| compound | space group | case | theory | remark | result |
|---|---|---|---|---|---|
| orthorhombic ordered AuTe0.5S0.5 | Cmc2_1, orthorhombic | - | PET-OMAD-S (machine-learned potential) | - | polycrystalline shear modulus in the Voigt-Reuss-Hill approximation 10.05 GPa; Young's modulus E in the Hill approximation 27.26 GPa; ν_VRH 0.355; polycrystalline P-wave velocity 2.155 km/s; polycrystalline transverse sound velocity 1.020 km/s; ΘD (elastic) 118.8 K |
| orthorhombic Co3Ga2B2 | Cmmm, orthorhombic | - | HSEsol | - | atomic volume 9 A^3/atom |
| Sr3NF3 | Pm-3m | - | r2SCAN | - | lowest optical phonon frequency at Γ (imaginary shown as negative) 90.03 cm⁻¹; direction-averaged lattice contribution to the thermal conductivity at 300 K 5.566 W/(m K); mean κ_lat of the monoisotopic crystal at T = 300 K 5.577 W/(m K) |
| Ge3Si2C | P3m1 | +1% biaxial strain in the (10-10) plane, other dimensions held | SCAN | - | electronic DOS in a window of about ±0.2 eV centered on the Fermi energy 0.068 states/eV per atom |
| tetragonal MgCdHg2Te4 | I-42m, tetragonal | - | PBEsol | - | E_form -0.4 eV atom⁻¹ |
| hexagonal LaIrCu | P-6m2, hexagonal | - | r2SCAN | - | E_form -0.4 eV atom⁻¹ |
| Ni4AuIn3 | P4/mmm | - | HSE12s+SOC | - | computed band-gap energy 0.0 eV |
| monoclinic K2Ag2ThS4 | C2/m, monoclinic | +0.8% uniaxial strain along [100] | SevenNet-0 (machine-learned potential) | - | lowest optical phonon frequency at Γ (imaginary shown as negative) 49.33 cm⁻¹ |
| MgPtPdAu | Pmmm | - | r2SCAN | - | E_form -0.6 eV atom⁻¹ |
| W2ReS5Te | Cm | - | HSE06+D3(BJ) | - | atomic volume 18 A^3/atom |
| orthorhombic La3Hf2ScGa6 | Cmmm, orthorhombic | - | PET-MAD-S 1.6 (machine-learned potential) | - | ω_max(Γ) of the simulation cell 207.4 cm⁻¹ |
| orthorhombic In4AlP4As | Imm2, orthorhombic | - | HSE06 | - | computed Eg^dir 1.480 eV; orientationally averaged effective hole mass (harmonic average) 0.204 m₀ |
| tetragonal TiPt2 | I4/mmm, tetragonal | on the lattice of HfPt2 | HSE06 | - | electronic DOS in a window of about ±0.2 eV centered on the Fermi energy 0.391 states/eV per atom; mean Fermi velocity ⟨vF⟩ 3.870 10⁵ m/s |
| rhombohedral BaSrAsBr | R3m, rhombohedral | - | PET-OMAD-S (machine-learned potential) | - | bulk modulus B 25 GPa |
| rhombohedral MgBi2Te4 | R-3m, rhombohedral | +3.6% shear strain between [0001] and [1-100] | optB86b-vdW | - | computed band-gap energy 0.5 eV |
| trigonal GaAlNP | P3m1, trigonal | - | LDA | - | E_form -0.6 eV atom⁻¹ |
| tetragonal RuCuAl | I4mm, tetragonal | - | PBEsol | - | polycrystalline transverse sound velocity 2.851 km/s; ΘD (elastic) 407.1 K |
| monoclinic SnSi6C | Pm, monoclinic | -0.75% biaxial strain in the (100) plane | GFN1-xTB (tight binding) | without LO-TO splitting | top zone-centre optical mode 616 cm⁻¹ |
| tetragonal CaSn2Sb | P4/mmm, tetragonal | -4.5% biaxial strain in the (001) plane | PET-OMat-S (machine-learned potential) | - | lowest optical phonon frequency at Γ (imaginary shown as negative) 25.70 cm⁻¹ |
| hexagonal MoN | P6_3/mmc, hexagonal | - | LDA (VWN) | - | electronic DOS in a window of about ±0.2 eV centered on the Fermi energy 0.388 states/eV per atom |
| tetragonal TaMoW6 | P4/mmm, tetragonal | - | LAK | - | E_form 0.0 eV atom⁻¹ |
| VInSbF6 | P3 | +2% biaxial strain in the (0001) plane | rVV10 | - | magnetic moment per atom 0.3 μB per atom |
| Pt3In4 | R-3m | - | LDA | doubtful: it includes the strain energy of another functional's geometry | E_form -0.4 eV atom⁻¹ |
| rhombohedral Li4HgN2 | R-3m, rhombohedral | - | HSE06 | - | computed Eg^dir 2.246 eV |